DFT results

HSE12 predicts that TaRh2B4 (Immm) has a density of states within about 0.2 eV of the Fermi level of 0.156 states/eV per atom.
SevenNet-0 (machine-learned potential) gives Sc<sub>5</sub>CoGa<sub>4</sub> (P4/mmm) (remark: without LO-TO splitting) a top optical phonon of 206 cm-1.
HSE06+D3 predicts that SiBr3 (R-3) has a computed band gap of 5.3 eV.
DFT-PBEsol gives AgAu<sub>5</sub>In<sub>4</sub>Sb<sub>4</sub> (P-1) (under biaxial strain of +0.5% in the (100) plane) a density of states within about 0.4 eV of the Fermi level of 0.382 states/eV per atom, an energy relative to the unstrained cell of 0.263 meV/atom and a mean in-plane stress, positive in tension of 0.442 GPa.
DFT-r2SCAN predicts that Sc<sub>6</sub>AlGaO<sub>2</sub> (Fmmm) ([010] axis strained by -1.5%, remaining dimensions unchanged) has a density of states within about 0.2 eV of the Fermi level of 0.517 states/eV per atom, an energy relative to the unstrained cell of 2.801 meV/atom and a uniaxial stress, positive in tension of -3.643 GPa.
rVV10 gives ReMo<sub>3</sub>S<sub>7</sub>Se (P3m1) an elastic constant C13 of 15.57 GPa, an elastic constant C33 of 57.99 GPa, an elastic constant C44 of 14.76 GPa, a largest spin moment on one atom of 0.422 μB and a Poisson's ratio (Hill average) of 0.260.
DFT-HSE06 predicts that 4H-Ag (P63/mmc) (-1% uniaxial strain along [11-20]) has a computed band gap of 0.0 eV. In the lab, unstrained Ag (Fm-3m) shows a band gap of 0 eV (a metal, no gap).
DFT-HSE06 gives FeAlGe (P4/nmm) a volume of 14 Å³/atom.